Calculated properties

La₆MgGe₂Se₁₄ in P3; r²SCAN and r²SCAN+rVV10; electronic contribution to the dielectric constant: 7.61; ionic dielectric constant: 8.67; refractive index: 2.76; birefringence magnitude: 0.040; reflectivity below the band gap: 0.219; electronic polarizability: 100 Å³ per formula unit
LiLaO₂ in P2₁/c; DFT-r2SCAN; electronic contribution to the dielectric constant: 4.14; ionic dielectric constant: 16.2; refractive index: 2.04; birefringence magnitude: 0.022; reflectivity below the band gap: 0.116; electronic polarizability: 6.40 Å³ per formula unit
AgZn₂InTe₄ in I-42m, p-type transport; HSE06 + spin-orbit coupling; S (300 K, doping 1e+18 cm⁻³): 414 uV/K; S (300 K, doping 1e+19 cm⁻³): 238 uV/K; S (300 K, doping 1e+20 cm⁻³): 104 uV/K; S (300 K, doping 1e+21 cm⁻³): 28 uV/K
Cd₃Mn₂Te₅ in I-4m2, at 300 K; r²SCAN+rVV10; median mean free path of heat-carrying phonons: 130 nm; median group velocity vg of the heat carriers: 1.6 km s⁻¹; median lifetime of heat-carrying phonons: 86 ps
CuGa₂AsTe₂ in I-4m2, at 300 K; r²SCAN+rVV10; intragranular κ_lat along the a axis (grain size 100 nm): 7.8 W m⁻¹ K⁻¹; grain-interior phonon thermal conductivity parallel to b at 100 nm grain size: 7.8 W m⁻¹ K⁻¹; lattice contribution to the thermal conductivity along c within one grain of size 100 nm: 3.8 W m⁻¹ K⁻¹
orthorhombic Ru₂Si₃; DFT-r2SCAN; vibrational Helmholtz energy A_vib at 50 K: 52 meV per atom; vibrational Helmholtz energy A_vib at 100 K: 50 meV per atom; vibrational Helmholtz energy A_vib at 200 K: 40 meV per atom; vibrational Helmholtz energy A_vib at 298 K: 22 meV per atom; vibrational Helmholtz energy A_vib at 600 K: -75 meV per atom; vibrational Helmholtz energy A_vib at 1000 K: -261 meV per atom
BaCuPd₂F₈ in P-1; r²SCAN and HSE06; frequency ω of the strongest infrared-active mode: 488 cm-1; IIR of the strongest band: 852 km/mol; total intensity of the IR-active modes: 2603 km/mol; maximum polar-mode LO frequency ωLO: 613 cm-1
BaMg₂Si₂O₇ in C2/c; DFT-r2SCAN; ΔHf: -3.15 eV atom⁻¹
GaSiTe3 in P-31m, holes; HSE06 + spin-orbit coupling; S (600 K, doping 1e+18 cm⁻³): 238 uV/K; S (600 K, doping 1e+19 cm⁻³): 320 uV/K; S (600 K, doping 1e+20 cm⁻³): 182 uV/K; S (600 K, doping 1e+21 cm⁻³): 103 uV/K
CrN₂ in P-6m2, p-type transport; r²SCAN + spin-orbit coupling (remark: The undoped crystal's own electrons and holes change the coefficient by 10 μV/K or more up to 10¹⁸ per cm³ at 600 K and up to 10¹⁹ at 900 K, and the second set's often at heavier doping and lower temperature too. Those values hang on the gap, and on giving electrons and holes the same relaxation time. r2SCAN usually makes a gap too narrow. HSE06 gives these bands a gap of 0.47 eV); S (900 K, doping 1e+18 cm⁻³): 164 uV/K; S (900 K, doping 1e+19 cm⁻³): 307 uV/K; S (900 K, doping 1e+20 cm⁻³): 260 uV/K; S (900 K, doping 1e+21 cm⁻³): 119 uV/K
Ge(SO₄)₂ in C2/c, n-type carriers; HSE06 + spin-orbit coupling; maximum PF/τ at room temperature: 5.1 ×10¹⁰ W/(m K² s); maximum PF/τ at 600 K: 16 ×10¹⁰ W/(m K² s); maximum PF/τ at 900 K: 27 ×10¹⁰ W/(m K² s)
MgInF₅ in C2/c, n-type carriers; r²SCAN + spin-orbit coupling; S (300 K, doping 1e+18 cm⁻³): -423 uV/K; S (300 K, doping 1e+19 cm⁻³): -231 uV/K; S (300 K, doping 1e+20 cm⁻³): -78 uV/K
Ca₂MnWO₆ in R3, at 600 K; r²SCAN+U; cubic force at classical thermal amplitudes (% of harmonic): 23; four-phonon percentage of the total scattering rate of heat-carrying phonons: 10; coherence contribution to lattice thermal conductivity in percent: 31
KCuNpS₃ in Cmcm, at 300 K; DFT-r2SCAN; median mean free path of heat-carrying phonons: 35 nm; median group velocity vg of the heat carriers: 2.3 km s⁻¹; median lifetime of heat-carrying phonons: 15 ps
C₂H₇GdO₈S in P-1; r²SCAN+rVV10 and HSE06; static dielectric constant ε0: 6.2
EuIr₄In₂Ge₄ in I-42m; PBEsol+U; largest thickness-shear coupling k²: 0.4 %; largest thin-film piezoelectric coefficient e31,f: 0.35 C/m2; maximum piezoelectric energy-harvesting figure of merit (FOM): 0.35 GPa